OH-terminated amorphous HfO2 (6.7 OH nm⁻²), F atom (bonded to Si, and to Hf of the surface) of intact adsorbed SiF2, surface concentration Γ = 0.84 nm⁻²; PBEsol ΔSCF on r2SCAN+rVV10 geometries (remark: its lab check passed, but had no case like this; one small patch, and a learned potential made the glass); E_B(F 1s) (adsorbate-free surface E_vac = 0, calibrated to one experimental line): 690.32 eV